Simulation summary

According to r2SCAN on r2SCAN+rVV10 geometries, a surface Hf atom (bonded to 6 O, and to F of the adsorbate; 3.3 Å below the adsorbate-free surface's top heavy atom) beside intact adsorbed CH3F on amorphous HfO2 surface with OH at an areal density of 6.7 nm⁻² (adsorbed at a surface density of 0.84 × 10¹⁴ per cm²) (remark: one small patch, and a learned potential made the glass) has a ground-state partial charge on Hf from Bader analysis of 2.63 e and a Hf Bader charge (core-hole state, incl. hole charge) of 2.78 e.
At the HISS level, Li on Ga's site next to a vacancy of O in β-Ga2O3 (C2/m) (on the O site with 3 Ga neighbours at a mean 1.91 Å and the Ga site with 6 O neighbours at a mean 2.00 Å, net spin 1 μB at charge -1 and 0 μB at charge -2, in a metastable form at charge -2) (remark: one charge is never the lowest (negative U); one vibration describes it poorly; such barriers missed their lab check, and real ones can be far lower) shows an electron capture barrier Eb (classical, CCD, initial charge state q = -1) of 0.06 eV and an activation barrier for capture of an electron at charge -1, Marcus model of 0.07 eV.
At the HSE06 hybrid DFT level, S replacing a dangling-bond N atom whose back-bonds go to two Al and one Ga, near an interface of SiO2 on polar Al0.25Ga0.75N (depth 1.0 Å in the Al0.25Ga0.75N, N-polar (000-1) face against SiO2, interface 2) (remark: one site in one model) shows an integrated spin density in charge state 0 of 0.00 Bohr magnetons, a nearest-neighbour distance of the S atom (S–Ga), q = 0 of 2.216 Å and an intrinsic atomic orbital charge, S atom, q = 0 of -0.25 e.
At the r2SCAN+rVV10 level, an O vacancy near the interface of SiO2 on polar 4H-SiC surfaces (5.6 Å into the amorphous SiO2 from interface 2, the C face, (000-1), of 4H-SiC against SiO2, total charge 0, reaction: Si-Si + H2 → Si-H + H-Si) (remark: one path at one site in one model; not checked against measurements) shows an IS energy referenced to the separated reactants, neutral site and gas-phase H2 of -0.07 eV, a saddle-point energy relative to the neutral site and H2 at infinite separation of 2.38 eV and a final-state energy relative to the isolated neutral site and gas-phase H2 of -0.50 eV.
According to r2SCAN ΔSCF on r2SCAN+rVV10 geometries, a C atom (bonded to 3 H and C; one of 3 alike) of intact adsorbed tBuOH on bare (010) surface of NiSi (space group Pnma, b < a and b < c) (adsorbed at a surface density of 0.89 × 10¹⁴ per cm²) (remark: not checked against measurements; the thin slab distorts; the surface is metastable, as it has a lower form) has an initial-state part of the C 1s shift (relative to C bonded to 3 H and C in gaseous tBuOH, after adding the adsorbate-free surface's work function) of 1.51 eV.
According to LDA on r2SCAN+rVV10 geometries, an unsupported 6-cation-layer Hf0.5Zr0.5O2 (010) slab cleaved from the antipolar Pbca phase (Miller indices referred to a 10.0 × 5.2 × 5.1 Å cell, alternating Hf and Zr planes, 2 O replaced by NH per 51 Å² cell on each surface) (remark: not checked against measurements; the bare film is only metastable) has a substitution energy relative to the clean slab, per O replaced by NH, with NH3 as reactant and H2O as by-product (negative if exothermic) of 0.730 eV.
At the LAK on r2SCAN geometries level, an O atom (bonded to 2 In and 2 Zn; to 3 In and 1 Zn without the defect; 3.84 Å from the defect) at an O vacancy holding one H (charge -1; as H on metal; the missing O was bonded to 4 In; nearest metals In at 2.0 Å, In at 2.2 Å, In at 2.3 Å, In at 2.4 Å and Zn at 3.3 Å) in amorphous ternary oxide containing indium and zinc in a mole ratio of 5 to 1 (remark: such values missed their lab check; a learned potential made the glass; it may ionize in a larger cell; metals trap two of the electrons, and in HSE06 such forms are almost never as stable as charge +1) shows a ¹⁷O quadrupole coupling C_Q (eQV_zz/h) of -2.15 MHz.
At the r2SCAN+rVV10 level, the etch step (*O)3SiF + HF(g) → (*O)2SiF2 + *OH (HF breaking the Si-O back bond; once the site has reacted with 1 HF) on bare α-quartz SiO2(0001), closed by siloxane bridges (1.44 nm² cell) (remark: one edge is a state of the slab's back) shows a theoretical energy gap Eg of the thin slab with its surface states prior to the reaction of 6.24 eV, a theoretical thin-slab band gap including surface states at the transition state of 6.05 eV and a theoretical HOMO–LUMO gap of the thin slab with the reaction products adsorbed, including surface states of 6.16 eV.
According to HSE06 hybrid DFT, the Ti_Al–Mg_Al complex in Al1 N1 (charge -1, spin 1/2, about Cs symmetry, nucleus: N with 2 Al at 1.84 Å, 1 Ti at 1.90 Å and 1 Mg at 2.07 Å, 1.9 Å from the atom with the most spin) has a nitrogen-14 hyperfine interaction tensor eigenvalue closest to zero of -3.11 MHz, a nitrogen-14 hyperfine interaction tensor eigenvalue with the middle absolute value of -3.15 MHz, a largest-magnitude principal component of the nitrogen-14 hyperfine interaction of -4.55 MHz and a core-polarization contribution to the ¹⁴N isotropic hyperfine coupling constant of 1.14 MHz.
At the RPBE//r2SCAN+rVV10 level, the reaction 1/2 F2(g) → F(surface) on 4H-SiC(11-20) with 14.9 F per nm² adsorbed onto the initially bare surface (in-plane supercell area: 1.07 nm2) (remark: r2SCAN+rVV10 missed its lab check on metals; a rebuilt layer, which a real surface needn't reach) shows an average ΔE of reaction over the coverage range from zero to the present coverage of -3.88 eV and a mean reaction energy between 11.2 nm⁻² and this coverage of -3.27 eV.
At the r2SCAN+rVV10 level, a B_Sb center in monoclinic Bi1 Sb1 Te3 (P2/m, no. 10) (chemically ordered alloy) shows a Bader charge of the B atom in charge state 0 of 0.00 e.
According to HSE06 hybrid DFT, an Os_Ga center in As1 Ga1 (minimum-energy configuration at every charge state) has a ΔEf (q = +1, EF = E_VBM) at a hydrostatic volume change ΔV/V0 = -1.5% of -13 meV, a ΔEf (q = +1, EF = E_VBM) at a hydrostatic volume change ΔV/V0 = +1.5% of 14 meV, a ΔEf at -2% biaxial strain in the (001) plane, lowest-energy defect orientation, q = +1, EF = E_VBM of 56 meV, a ΔEf at +2% biaxial strain in the (001) plane, lowest-energy defect orientation, q = +1, EF = E_VBM of 155 meV, a formation enthalpy change of the defect in charge state +1 with uniaxial loading along [110] to -1% strain, preferred orientation, Fermi energy at the valence-band edge of 54 meV and a formation enthalpy change of the defect in charge state +1 with uniaxial loading along [110] to +1% strain, preferred orientation, Fermi energy at the valence-band edge of 38 meV.
At the HSE06 ΔSCF on r2SCAN+rVV10 geometries level, a Ti atom (in ClHOTi; bonded to O and Cl, and to 2 O of the surface) of the adsorbed product of the step (O)2TiCl2* + H2O → (O)2TiCl(OH)* + HCl (earlier: TiCl4 binds at O-H and loses Cl as HCl, then the grafted group loses Cl as HCl to another O-H) on hydroxylated anatase TiO2(001), with 4.7 terminal OH per nm² (coverage 0.78 per nm²) (remark: not checked against measurements; the real surface's full reconstruction is left out; the product may have lower forms; less sure for a transition metal in a compound) shows an EB(Ti 2p3/2) − EB(Ti 2p3/2 of Ti bonded to 4 Cl in gas-phase TiCl4) of -1.77 eV.
At the HSE06 hybrid DFT level, Cu on Y's site in cubic Y2O3 (Ia-3) (charge 0, spin 1, on the Y site with 6 O at a mean 2.28 Å, about S6 symmetry, nucleus: O with 1 Cu at 2.13 Å and 3 Y at 2.28 to 2.32 Å, 2.13 Å from the atom with the most spin, mean of 6 alike) shows a principal component of A(¹⁷O) with the smallest absolute value of -8.43 MHz, a ¹⁷O principal hyperfine coupling constant (middle by magnitude) of -8.64 MHz, a principal component of A(¹⁷O) with the largest absolute value of -49.7 MHz and a core-polarization contribution to the ¹⁷O isotropic hyperfine coupling constant of 11.3 MHz.
At the r2SCAN with HSE06 band edges level, an Er_Dy center in cubic Dy2O3 (Wyckoff 8a site, 6-fold coordinated by O, mean neighbour distance 2.28 Å) shows an only stable charge state q of 0.00 e.
At the r2SCAN meta-GGA level, P on Ge's site next to Y on Ge's site in α-quartz GeO2 (P3121) (charge 0, C1 symmetry, local vibrational mode: the 4th highest of 9, mainly a stretch of O-P) (remark: its lab check passed, but had no case like this; may lie within the host's longitudinal optical band) shows a harmonic wavenumber ν̃ of 1012 cm⁻¹.
According to optB88-vdW//rev-vdW-DF2, the reaction N2O* → N2* + O* on Rh(111) precovered with 9.9 O per nm² (1.01 nm² cell) (remark: the same calculation in rev-vdW-DF2 missed its lab check on clean surfaces' barriers; the layer rearranges into a higher form than its reference, and a lower one may exist; the barrier may be far too high, as the path may not begin at the reactant's lowest pose; the search may have missed a lower arrangement of the layer) has a reverse activation barrier from the separately adsorbed products of 2.31 eV.
At the rev-vdW-DF2 level, AlH2(Me-amd)* on Ni(111) (Me-amd: N,N'-dimethylacetamidinate) (remark: this method missed its lab check on binding energies; some starts fell apart, so it may be short-lived) shows a harmonic Gibbs free energy of adsorption at 10 Pa and 300 °C of -0.28 eV and a harmonic Gibbs free energy of adsorption at 10 Pa and 400 °C of 0.03 eV.
At the r2SCAN meta-GGA level, a vacant O site with H and F introduced, near the interface of amorphous Al2O3 on amorphous SiO2 (depth in a-Al2O3 = 0.6 Å, relative to interface 1) (remark: one site in one model; a lower structure may be missing; includes a wider rearrangement of the stack; not checked against measurements) shows a fixed-charge (q = +2) binding energy relative to free H and F atoms, positive if bound of 8.51 eV and an energy released on binding free H and F atoms, Fermi level at the valence band maximum of amorphous Al2O3 of 8.51 eV.
According to r2SCAN on r2SCAN+rVV10 geometries, a surface Co atom (bonded to 9 Co, and to 2 C of the adsorbate; 0.2 Å above the adsorbate-free surface's top heavy atom; one of 2 alike) beside intact adsorbed benzotriazole on bare Co(0001) (coverage 1.19 per nm²) has a ground-state partial charge on Co from Bader analysis of 0.09 e, a Co Bader charge (core-hole state, incl. hole charge) of 0.00 e, a m_spin at the Co site (ground state) of 1.61 Bohr magnetons, a Co local spin moment in the core-ionized state of 0.38 Bohr magnetons and a range (max − min) of Co 2p3/2 shifts over like atoms in the initial-state approximation of 0.09 eV.
According to rev-vdW-DF2, SiH2Cl2 adsorbed on Si-terminated C54-TiSi2(111) precovered with 3.9 (Cp) per nm² (periodic surface cell of 1.82 square nanometres) (remark: this method missed its lab check on clean surfaces; the layer has a lower arrangement that the search missed) has an adsorption energy ΔE_ads (exothermic negative) of -0.35 eV.
At the rev-vdW-DF2 level, an ordered monolayer of the carboxylic acid C8H8O2 (R-COOH → RCOO* + ½ H2, R = benzyl) on bare (100)-oriented TiN surface (3.2 molecules/nm², 2 per cell) shows an average number of bonds between adsorbate and surface, Nb of 2 per molecule and a mean d(O_mol–Ti_surf) of 2.08 Å.
According to optB88-vdW//rev-vdW-DF2, the PtO(cod)* → Pt(cod)* + O* step on the (111) facet of Pt (cod: 1,5-cyclooctadiene) (remark: this method puts whole depositions too far uphill) has a reaction energy at infinite separation of the adsorbed species of -0.49 eV.
According to transition-state theory on rev-vdW-DF2//r2SCAN+rVV10, the etch step (*N)2SiF2 + HF(g) → (*N)SiF3 + *NH (HF breaking the Si-N back bond; once the site has reacted with 1 HF) on amorphous Si3N4 functionalized with NH2 (4.3/nm²) and NH (4.3/nm²) (Si center, neighbors before reaction F (1.59 Å), F (1.60 Å), N (1.72 Å) and N (1.73 Å), scission of the 1.72 Å bond, 1.16 nm² cell) (remark: r2SCAN+rVV10 missed its lab check on barriers; its edge-sharing tetrahedra may be unusually reactive; one patch of a glass that a learned potential made; one site of one small amorphous model; the surface is metastable, as it has a lower form) has a log₁₀[r(1 Torr, 250 °C)/s⁻¹] for reaction from the gas phase (r per free site) of -2.8, a log₁₀[r(1 Torr, 600 °C)/s⁻¹] for reaction from the gas phase (r per free site) of -0.6, a log base 10 of the per-second reaction rate constant of the adsorbed species at 25 °C of -8.9, a log base 10 of the per-second reaction rate constant of the adsorbed species at 250 °C of 0.3 and a log base 10 of the per-second reaction rate constant of the adsorbed species at 600 °C of 5.2.
According to r2SCAN + T-matrix, a N_Se center in Se1 Zn1 (charge state -1) (remark: not checked against measurements; the defect's scattering is probably a little low; a charged defect's resonance can depend on the cell's size) has a lowest resonance frequency in phonon scattering from the phase shifts, including broad resonances of 2.9 THz.
According to r2SCAN meta-GGA, an O atom (bonded to 4 Zn; to 3 Zn without the defect; 3.49 Å from the defect) at interstitial H (charge -1; as a hydroxyl; nearest metals Zn at 2.5 Å, Zn at 2.7 Å, Zn at 2.8 Å, Zn at 2.8 Å and Ga at 3.0 Å) in amorphous In-Ga-Zn-O (In:Ga:Zn = 1:1:4) (remark: such values missed their lab check; a learned potential made the glass; metals trap two of the electrons, and in HSE06 such forms are almost never as stable as charge +1) has a ¹⁷O quadrupole coupling C_Q (eQV_zz/h) of -1.20 MHz and a ηQ of 0.70.
At the DD-PBE0 on HSE06 geometries level, the Ti_Mg–B_Mg complex in Mg1 O1 (charge 0, spin 3/2, about C1 symmetry, nucleus: O with 1 B at 1.54 Å and 5 Mg at 2.08 to 2.33 Å, 4.44 Å from the atom with the most spin) (remark: a state with opposed spins is lower; the ground state is unsure) shows a ¹⁷O A_iso of -20.8 MHz, an A_dip(¹⁷O) (A∥ = A_iso + 2A_dip) of -2.11 MHz, an e²qQ/h for ¹⁷O of -4.20 MHz and a Voronoi atomic spin population ρ of 0.045 electrons.
According to r2SCAN meta-GGA, migration of the Re interstitial in hexagonal B2 Ta1 (P6/mmm, no. 191) has a μ(Re) at the transition state of 0 Bohr magnetons, a defect relaxation volume in the saddle-point configuration of 34.0 Å³, a nearest rhenium-boron distance at the transition state of 2.05 Å and a nearest rhenium-tantalum distance at the transition state of 2.54 Å.
At the r2SCAN meta-GGA level, P interstitial in a-Ta50C25N25 (atom relaxed after insertion at the largest voids, unweighted mean over sites) (remark: this method missed its lab check; a learned potential made the glass; other atoms move most in some hops; some hops don't start from their lowest state; the glass settled further at some sites; single hops understate the barrier to diffusion) shows a lowest hopping barrier (single jump) of 1.83 eV and a transition-state solution energy for the easiest hop, relative to bulk phosphorus of 2.22 eV.
According to PBEsol ΔSCF on r2SCAN+rVV10 geometries, a Cl atom (bonded to 2 Zr of the surface) of reacted WCl6 (split into Cl5W (on O and Zr) and Cl (on Zr)) on bare, unpassivated (-111) surface of the monoclinic polymorph of ZrO2 (adsorbed at a surface density of 0.75 × 10¹⁴ per cm²) (remark: not checked against measurements; other products may be lower) has a Cl 2p3/2 binding energy shift relative to Cl bonded to W in gas-phase WCl6 of -2.56 eV.
At the PBE0-D3(BJ)/SMD//B3LYP-D4 level, the H2O2-induced oxidation in water of the Ge–Si linkage in a GeH(OH)2–SiH3 cluster representing SiGe (extra explicit H2O: 3, etchant: 1 mol/L, reaction type: multistep oxidation) (remark: this method missed its lab check; in ωB97M-V/SMD it lies below a neighboring minimum, so is no barrier from that side) shows a ΔG(isolated reactants → transition state 2) for cleavage of the Ge–Si bond at 25 °C of 74.7 kJ mol⁻¹.
At the LAK on r2SCAN geometries level, an O atom (bonded to 2 Ga and 1 Zn; to 2 Ga and 2 Zn without the defect; 1.77 Å from the defect) at an O vacancy (charge 0; the missing O was bonded to 2 Ga and 1 Zn; nearest metals Ga at 0.9 Å, Ga at 2.0 Å, Zn at 2.2 Å, Zn at 2.9 Å and Ga at 3.2 Å) in amorphous In-Ga-Zn oxide (In:Ga:Zn = 2:3:1) (remark: such values missed their lab check; a learned potential made the glass; includes a lasting rearrangement of the glass; the sign means little, as η is near 1) shows a ¹⁷O quadrupole coupling C_Q (eQV_zz/h) of 3.58 MHz.